Calculated properties

methylated amorphous SiO2 (a model of SiOCH), with 2.8 Si-CH3 and 1.4 OH per nm², carrying the product of O-H* + Mo(C6H6)2 → O-Mo(C6H6)(C6H6·H)*, reaction Mo(C6H6)(C6H6·H)* + H2 → Mo(C6H6·H)(H2)* + C6H6 (with the co-reactant's H-H bond parted), 1.45 nm² cell by rev-vdW-DF2//r2SCAN+rVV10 (remark: not checked against measurements; one patch of a glass that a learned potential made; the slab may have a lower form) -> reaction energy from the separated reactants to the separated products 0.59 eV
H/O/TiN(111) with a full O layer on the next-layer N sites and an H:O ratio of 1:3, H sitting on O, reaction Ru(C6H6)(chd) → Ru(C6H6)* + chd (Ru(C6H6)(chd) = (benzene)(1,3-cyclohexadiene)ruthenium), 0.93 nm² cell by optB88-vdW//r2SCAN+rVV10 (remark: not checked against measurements; a structure isn't fully relaxed) -> reaction energy from the separated reactants to the adsorbed products 0.57 eV, byproduct desorption energy, E_des 0.70 eV
pristine amorphous HfO2, reaction Ru(tmm)(CO)3 → RuC7H6O3* (in which its C bonds to the surface's O; Ru(tmm)(CO)3 = tricarbonyl(trimethylenemethane)ruthenium), 1.19 nm² cell by rev-vdW-DF2//r2SCAN+rVV10 (remark: not checked against measurements; one patch of a glass that a learned potential made) -> reaction energy from the separated reactants to the adsorbed products -1.08 eV
bare (111) face of copper, reaction Ru(EtCp)2 → C14H17Ru* + H* (by C-H scission; Ru(EtCp)2 = bis(ethylcyclopentadienyl)ruthenium) at a full inhibitor layer of 1-hexene (bound by BuCHCH2 → C6H11* + ½ H2; 2.7 per nm²), 1.48 nm² cell by rev-vdW-DF2//r2SCAN+rVV10 (remark: not checked against measurements) -> reaction energy from the separated reactants to the adsorbed products 0.33 eV
W(110) with a (2×1) overlayer of 0.5 ML O in threefold hollow sites, reaction HfCl4 → HfCl3* + Cl* at a full inhibitor layer of aniline (bound by aniline → C6H6N* + ½ H2; 3.5 per nm²), 1.70 nm² cell by r2SCAN+rVV10 (remark: not checked against measurements) -> reaction energy from the separated reactants to the adsorbed products 0.45 eV
bare (0001) face of ruthenium, reaction C7H15F3NSi* → CH2* + C6H13F3NSi* at a full inhibitor layer of (dimethylamino)dimethyl(3,3,3-trifluoropropyl)silane (bound by SiMe2(C2H4CF3)(NMe2) → SiC7H15NF3* + ½ H2; 1.9 per nm²), 1.57 nm² cell by rev-vdW-DF2//r2SCAN+rVV10 (remark: r2SCAN+rVV10 missed its lab check on layers' densities and losses; the products may lie far above their lowest places) -> reaction energy to the adsorbed products -0.24 eV